Computed values

1. AgSeSn (P21/c): r2SCAN+rVV10 absorptive part of the interband relative permittivity at 3 eV 18, absorptive part of the interband relative permittivity at 5 eV 6.6
2. Au2MgY (Fm-3m): r2SCAN absorptive part of the interband relative permittivity at 3 eV 7.1, absorptive part of the interband relative permittivity at 5 eV 6.1
3. AuCu2Si (Pmmm): r2SCAN absorptive part of the interband relative permittivity at 3 eV 10, absorptive part of the interband relative permittivity at 5 eV 7.2
4. LuPPt (P-6m2): r2SCAN absorptive part of the interband relative permittivity at 3 eV 8.1, absorptive part of the interband relative permittivity at 5 eV 9.4